Simulation summary

When CsRbLi2Br2Cl2 (space group Amm2) is calculated with r2SCAN meta-GGA, the mean atomic volume is 30.9 A^3/atom. We ran DFT (PBEsol) on Ni<sub>2</sub>PtTe<sub>6</sub> (space group R-3) and found that its average DOS within approximately ±0.4 eV of the Fermi level is 0.498 states/eV per atom, its Voigt–Reuss–Hill shear modulus is 33.05 GPa, its E<sub>VRH</sub> is 84.72 GPa, its highest phonon frequency at q = 0 for the cell used in the calculation is 220.8 cm-1, its enthalpy of mixing ΔH<sub>mix</sub> from the P-3m1 end members PtTe<sub>2</sub> and NiTe<sub>2</sub> is 5.866 meV atom⁻¹ and its ν (Hill average) is 0.281.